compound; space group; functional; result
Ni-Pd-Pt compound Ni₄Pd₂Pt; Cmmm, no. 65; DFT-r2SCAN; "distance between nearest nickel atoms 2.42 Å; nearest-neighbour bond length d(Ni–Pd) 2.60 Å; nearest-neighbour bond length d(Ni–Pt) 2.63 Å"
Ba4Pt; Cmce; r2SCAN+rVV10; nearest-neighbour bond length d(Ba–Pt) 3.07 Å
rubidium lithium hydride (RbLi₂H₃); I4/mmm, no. 139; DFT-r2SCAN; "nearest-neighbour bond length d(Li–H) 1.92 Å; nearest-neighbour bond length d(Rb–H) 2.81 Å"
Ca-Mg compound Ca₃Mg₁₁; Immm, no. 71; DFT-r2SCAN; "distance between nearest magnesium atoms 2.92 Å; nearest-neighbour bond length d(Ca–Mg) 3.48 Å"
Y3Pd4Ga2; C2/m; DFT-r2SCAN; "nearest-neighbour bond length d(Pd–Ga) 2.50 Å; nearest-neighbour bond length d(Y–Pd) 2.92 Å"
Tl2BaTcI8; P-1; r2SCAN+rVV10; "nearest-neighbour bond length d(Tc–I) 2.70 Å; nearest-neighbour bond length d(Tl–I) 3.32 Å; nearest-neighbour bond length d(Ba–I) 3.37 Å"
Sc4Bi2PSe; P2/m; DFT-r2SCAN; "nearest-neighbour bond length d(Sc–P) 2.68 Å; nearest-neighbour bond length d(Sc–Se) 2.78 Å; nearest-neighbour bond length d(Sc–Bi) 2.93 Å"
PmErIn2Te4; P2/m; r2SCAN+rVV10; "nearest-neighbour bond length d(Er–Te) 3.07 Å; nearest-neighbour bond length d(Pm–Te) 3.14 Å; nearest-neighbour bond length d(In–Te) 3.34 Å"
bismuth copper cobalt oxide (BiCu₃Co₄O₁₂); Im3̄, no. 204; r2SCAN+U; "nearest-neighbour bond length d(Cu–O) 1.85 Å; nearest-neighbour bond length d(Co–O) 1.91 Å; nearest-neighbour bond length d(Bi–O) 2.54 Å"
Rb₃Tl₂Cl₃F₂; I4/mmm, no. 139; r2SCAN+rVV10; "nearest-neighbour bond length d(Tl–F) 2.58 Å; nearest-neighbour bond length d(Rb–Cl) 3.20 Å"
C₁₂H₁₄N₂O₆S; C2/c, no. 15; r2SCAN+rVV10; "nearest-neighbour bond length d(C–H) 1.08 Å; nearest-neighbour bond length d(C–O) 1.21 Å; distance between nearest carbon atoms 1.39 Å; nearest-neighbour bond length d(C–N) 1.40 Å; nearest-neighbour bond length d(O–S) 1.42 Å"
sodium manganese chromium oxide (Na₂Mn₂CrO₆); C2, no. 5; r2SCAN+U; "nearest-neighbour bond length d(Mn–O) 1.87 Å; nearest-neighbour bond length d(Cr–O) 1.98 Å; nearest-neighbour bond length d(Na–O) 2.31 Å"
Ba₃Be₂[B₄O₉(OH)](BO₃); Cm, no. 8; DFT-r2SCAN; "nearest-neighbour bond length d(H–O) 0.97 Å; nearest-neighbour bond length d(B–O) 1.35 Å; nearest-neighbour bond length d(Be–O) 1.57 Å; nearest-neighbour bond length d(Ba–O) 2.59 Å"
barium iron scandium oxide (Ba₂FeScO₅); Cmc2₁, no. 36; r2SCAN+U; "nearest-neighbour bond length d(Fe–O) 1.84 Å; nearest-neighbour bond length d(Sc–O) 1.95 Å; nearest-neighbour bond length d(Ba–O) 2.66 Å"
Y-Cu-Zn compound Y₂CuZn₇; P4̄m2, no. 115; DFT-r2SCAN; "distance between nearest zinc atoms 2.41 Å; nearest-neighbour bond length d(Cu–Zn) 2.45 Å; nearest-neighbour bond length d(Y–Zn) 3.14 Å"
calcium nickel germanide (Ca₃Ni₂Ge₇); Cmmm, no. 65; DFT-r2SCAN; "nearest-neighbour bond length d(Ni–Ge) 2.33 Å; nearest-neighbour bond length d(Ca–Ge) 2.98 Å"
C₁₅H₉BrClF₄IO₃; P1̄, no. 2; r2SCAN+rVV10; "nearest-neighbour bond length d(H–Cl) 2.05 Å; nearest-neighbour bond length d(C–I) 2.12 Å"
cesium chromium vanadium iodide (CsCrVI₆); P312, no. 149; r2SCAN+U+rVV10; "nearest-neighbour bond length d(Cr–I) 2.76 Å; nearest-neighbour bond length d(V–I) 2.84 Å; nearest-neighbour bond length d(Cs–I) 3.78 Å"
Hf-Mo-Fe compound Hf₂MoFe₃; R3̄m, no. 166; DFT-r2SCAN; "distance between nearest iron atoms 2.52 Å; nearest-neighbour bond length d(Mo–Fe) 2.54 Å; nearest-neighbour bond length d(Hf–Fe) 2.96 Å"
Ti-Mo-In compound Ti₄MoIn₃; P4/mmm, no. 123; DFT-r2SCAN; "nearest-neighbour bond length d(Ti–Mo) 2.67 Å; nearest-neighbour bond length d(Ti–In) 2.95 Å"
Mg-In-Ga compound Mg₅InGa₂; Imm2, no. 44; DFT-r2SCAN; "distance between nearest gallium atoms 2.73 Å; nearest-neighbour bond length d(Mg–In) 2.95 Å"
PaHTe₂; R3m, no. 160; r2SCAN+rVV10; "nearest-neighbour bond length d(Pa–H) 2.31 Å; nearest-neighbour bond length d(Pa–Te) 3.06 Å"
RaMnSbF; P4/nmm, no. 129; r2SCAN+rVV10; "nearest-neighbour bond length d(Ra–F) 2.72 Å; nearest-neighbour bond length d(Mn–Sb) 2.77 Å"
SrTeS3; Pnma; r2SCAN+rVV10; "nearest-neighbour bond length d(Te–S) 2.35 Å; nearest-neighbour bond length d(Sr–S) 3.07 Å"